Calculations on a surface Rh atom (bonded to H and 9 Rh; level with the adsorbate-free surface's top heavy atom; one of 4 alike) beside reacted SiH2Cl2 (split into Cl2Si (on Rh) and 2 × H (on Rh)) on bare Rh(111) (coverage 1.01 per nm²) with r2SCAN+rVV10 (remark: other products may be lower) yield a bond length d(Rh-H) of 1.88 Å, a shortest Rh–Rh bond length of 2.62 Å and a longest Rh–Rh bond of 2.74 Å.